Calculated properties

The reaction O-Sb(OEt)2* + Sb(SiMe3)3 → O-Sb(OEt)(Sb(SiMe3)2)* + SiMe3(OEt) (ligand swap with a co-reactant; following O-H* + Sb(OEt)3 → O-Sb(OEt)2* + EtOH; the grafted Sb is bonded to one O of the surface) on alpha-cristobalite SiO2 (101) surface, single silanol coverage 4.9 /nm² (1.63 nm² slab cell) was studied in r2SCAN+rVV10, where its Sb–Sb distance for the bond formed in the reaction, in the product equals 2.82 Å.